DFT results

According to r2SCAN+rVV10, perovskite CaTiO3 with 1 Ba for Ca and 1 Zr for Ti in 8 formula units (one quasi-random cell, stress-free, space group P1) (remark: not checked against measurements) has an average Zr bond length of 2.068 Å, a minimum bond length around Zr of 2.020 Å, a Zr effective coordination number of 5.9, a largest Zr displacement magnitude u_max from ideal positions of 0.12 Å and a largest O displacement magnitude u_max from ideal positions of 0.52 Å.